Computed values

formula, space group, system, functional, specific surface energy [J m-2]
SnNi₂Sc₂ (100) surface, "P4/mbm, #127", 10.5 Å slab, PBEsol, 1.60